Calculations on O₈Pb₂Si₃ in I4̄3m, no. 217 with r²SCAN yield a volume per atom of 14.3 Å3/atom. With anisotropic Eliashberg theory in PBEsol, we obtain for CrB-type YSi in Cmcm a critical temperature within the anisotropic Migdal–Eliashberg formalism of 0.0 K. Calculations on LaIn2I5 in Amm2 with r²SCAN+rVV10 yield a ρ of 5.27 g/cc, an E_hull (compound itself excluded from the hull) of 39 meV per atom and a cohesive energy of 3.21 eV per atom. With r²SCAN+rVV10, we obtain for LiS₇SiSm₃ in P6₃, no. 173 a heat of formation of -1.97 eV per atom. Calculations on BiBrClI in Pnma, no. 62 with r²SCAN+D4 yield a smallest separation ΔE_min to the next band for near-edge hole states of 0.00 eV, a hole effective mass in the lightest direction of 1.15 m_e, an effective hole mass m_h* along the direction of largest mass of 2.88 m_e, a splitting between the top two valence bands at the VBM of 0.00 eV and a limited density-of-states mass m_de for electrons of 1.70 m_e. With r²SCAN, averaged at 300 K, we obtain for Ba₈HfO₂₄Sn₇ in Pm3̄m, no. 221 an avg. m_h* of 2.02 m_e. Calculations on CsIn3 in I-4m2 with HSE06 yield a calculated bandgap energy of 0.24 eV. Calculations on SbNS2Cl6 in Immm with a symmetry test for polarity (on r²SCAN+rVV10's structure) yield an ideal polarisation reversal field of 0.0 MV/cm.